| formula | symmetry | system | method | remark | result |
|---|---|---|---|---|---|
| m-HfO2 | - | In-N pair (In_Hf–N_O), charge +1, spin 1/2, on the O site with 3 Hf at a mean 2.08 Å, about C1 symmetry, nucleus: O with 1 N at 1.39 Å and 3 Hf at 2.24 to 2.29 Å, 1.39 Å from the atom with the most spin | r²SCAN on HSE06 geometries | in a test radical the isotropic part was over 25% off the all-electron value | ¹⁷O hyperfine coupling (Axx + Ayy + Azz)/3 -23.4 MHz; axial component of the ¹⁷O hyperfine tensor, (A∥ − A_iso)/2 -20.6 MHz |
| SiH3N(CH3)2* → SiH2N(CH3)2* + H* on F-precovered, Si-terminated tetragonal MoSi2(112) (14.5 F/nm²) | - | simulation cell of 1.24 nm² in the surface plane | RPBE//rev-vdW-DF2 | the surface itself rearranges; the layer has a lower arrangement that the search missed; the barrier may be too high, as the path starts above the reactants' lowest state; the layer rearranges into a higher form than its reference, and a lower one may exist; may include a further rebuilding of the surface; the reactant is unbound in this method, so this means little | forward activation barrier from the adsorbed reactant 1.55 eV |
| zinc-blende GaAs | F-43m | C-Ga pair (C_As–Ga_As), charge +1, Cs symmetry, atom: the defect's C, with 4 Ga as neighbours | r2SCAN | the structure may be metastable in r2SCAN; the ground state's spin is unsure | single-atom spring constant k_max along the stiffest direction with all other atoms clamped 13.7 eV/Å²; self-force constant along the middle principal axis with the rest of the lattice frozen 13.4 eV/Å²; on-site force constant along the softest direction (all other atoms fixed) 12.2 eV/Å² |
| diamond-cubic Ge | Fd-3m | N on Ge's site next to Si on Ge's site, at the measured lattice, charge 0, spin 1/2, about Cs symmetry, nucleus: Ge with 4 Ge at 2.45 Å, 4.0 Å from the atom with the most spin | HSE06 | the isotropic part lacks core polarization | smallest-magnitude principal value of the ⁷³Ge hyperfine tensor -13.6 MHz; germanium-73 hyperfine tensor eigenvalue with the middle absolute value -14.1 MHz; largest-magnitude principal value of the ⁷³Ge hyperfine tensor -20.0 MHz |
| a-GaZnO (Ga:Zn = 1:2) | - | O atom (neighbours Ga at 1.86 Å (which has 4 O), Ga at 1.91 Å (3 O), Zn at 1.99 Å (4 O); 2.02 Å from the defect) at an O vacancy (charge 0; the missing O was bonded to 1 Ga and 3 Zn; nearest metals Ga at 1.4 Å, Zn at 2.0 Å, Zn at 2.4 Å, Zn at 2.5 Å and Ga at 3.4 Å), broadening of 1 eV, energy axis shifted so the ZnO peak matches experiment | r²SCAN with a full core hole | not checked against measurements; a learned potential made the glass; includes a lasting rearrangement of the glass | O K-edge absorption cross section at the 1st of 3 peaks 1.18 Mb; oxygen K-edge photoabsorption cross section at peak 2 of 3 0.98 Mb; maximum cross-section of the 3rd of 3 peaks in the O K-edge absorption spectrum 0.34 Mb |
| an As vacancy near the interface of Al2O3 on In-terminated InAs(001) | - | 8.2 Å into the InAs from interface 2, the lower cation-terminated (001) face of InAs against Al2O3, at a site bonded to 4 In, Fermi level at the VBM of InAs, against grey As | HSE06 | one site in one model; includes a wider rearrangement of the stack; not checked against measurements | defect formation energy in charge state -3 5.87 eV |
| β-Si3N4(0001) with 6.0 NH2 and 6.0 NH per nm² | - | band of the bend of NH bonded to two Si (the higher in wavenumber of 2 such; 2 modes per cell) at the reacting site after the step N-H* + N-Hf(NH2)3* → (N)2Hf(NH2)2* + NH3 (earlier: HfCl4 binds at N-H and loses Cl as HCl, then NH3 replaces the grafted group's Cl with NH2, releasing HCl (three times)), 1.5 nm² cell | PBEsol | not checked against measurements; the product may have lower forms | per-cell infrared absorption intensity for light polarized normal to the surface 14 km/mol |
| NiSi2 | Fm-3m | vacancy-mediated W diffusion, on the Ni sublattice, in a pair with one Ni vacancy | optB86b-vdW on r²SCAN geometries | the same calculation in r2SCAN missed its lab check | activation energy for diffusion with a frozen-in vacancy concentration 2.96 eV |
| intermediate that forms as HCl cleaves the Ga–N bond of an aqueous GaCl2(H2O)-NHGa(OH)2(H2O) cluster representing GaN | - | 3 further explicit waters, etchant at 1 mol/L, its parts already together, a path on which the metal first binds the new group; at this point: with the bond whole and a new group other than water on the metal | B3LYP-D4/C-PCM | - | Ga–N distance to the leaving group 1.960 angstrom |
| chlorinated α-Al2O3(0001) with surface densities of 5.1 nm⁻² terminal Cl and 5.1 nm⁻² bridging OH | - | reaction O-H* + SiCl4 → O-SiCl3* + HCl (first ligand exchange), periodic cell with a 1.37 nm² cross section | transition-state theory on r²SCAN+rVV10 | this method missed its lab check on barriers | log10(r/s⁻¹) per free site from the gas at 1 Torr and 100 °C -38.7; log10(r/s⁻¹) per free site from the gas at 1 Torr and 200 °C -30.4; log10(r/s⁻¹) per free site from the gas at 1 Torr and 300 °C -25.0; log10(r/s⁻¹) per free site from the gas at 1 Torr and 400 °C -21.2; base-10 log of the elementary-step rate constant, in s⁻¹, from the adsorbed initial state at 100 °C -30.4; base-10 log of the elementary-step rate constant, in s⁻¹, from the adsorbed initial state at 200 °C -21.6 |
| the gas-phase dissociative ionization e⁻ + Hdmamp → CH3C(CH2)(CH3)OH⁺ (rearranged) + NMe2 + 2 e⁻ | - | parent molecule: 1-dimethylamino-2-methyl-2-propanol | CCSD(T)//ωB97X-D3(BJ) | - | 0 K thermochemical limit for the reaction 9.35 eV |
| substitutional Ge on the Nb site in amorphous Ni60Nb40 | - | average over sites | r2SCAN | not checked against measurements; a learned potential made the glass; only 1 site gave a value; sites were chosen for an easy hop of the host's atom | energy barrier for hopping into an adjacent Nb vacancy 0.24 eV |
| interstitial O in amorphous In-Zn-O with an In/Zn atomic ratio of 5/1 | - | charge -1, with O bonded to Zn at 1.97 Å, Zn at 2.10 Å, In at 2.17 Å, In at 2.19 Å | r2SCAN | a learned potential made the glass | net Bader charge of that oxygen atom -1.30 e |
| otherwise H-covered 3C-SiC(001)-2×1 | - | reaction NH2* → NH* + H* (decomposition of an adsorbed fragment; the group's H moves to a surface Si atom that is bonded to its site) at the two atoms of one dimer (Si-NH2 and bare Si), 1.52 nm² cell | HSE06-D3(BJ)//r²SCAN+rVV10 | r2SCAN+rVV10 missed its lab check on barriers; the reference surface relaxed to a lower form | activation barrier 2.64 eV |
| hexagonal GaN | - | P-Be pair (P_N–Be_i), charge +2, Cs symmetry, atom: the defect's Be, with 3 N and 6 Ga as neighbours | r2SCAN | - | highest single-atom vibrational wavenumber with all other atoms frozen 695 cm^-1; single-atom vibrational frequency along the axis of intermediate stiffness with all other atoms frozen 679 cm^-1; lowest vibrational wavenumber from the single-atom partial Hessian (all other atoms frozen) 449 cm^-1 |
| GaN with 8.33% cation-site In doping in the layered-hexagonal (h-BN-type) phase, layers held planar | - | lattice-matched in plane to wurtzite (0001), biaxially strained by +2%, one SQS supercell (Ga44In4N48) | r2SCAN | not checked against measurements | lattice parameter a 3.279 angstrom; c 4.951 angstrom |